Task: estimate the r2SCAN result for intermetallic Ag₉Li [P4/m] (on the lattice of Ag9Cu).
Answer: mean distance to the nearest neighbour 2.852 Å and mean distance from the Li site to its 12 nearest neighbours 2.853 Å